DFT results

- Si(100)-(2×1), with one Cl on each dimer atom, etch step (*Ge)2SiCl2 + Cl(g) → (*Ge)SiCl3 + *Ge• (Cl• breaking the Si-Ge back bond, from the Si side; once the site has reacted with 1 Cl2; Ge in place of two of the site's Si neighbours), 1.18 nm² cell: r2SCAN+rVV10 (remark: not checked against measurements; includes the strain of a crowded layer; without the halogen atom's spin-orbit coupling) adsorption energy before reaction (negative if bound) -0.38 eV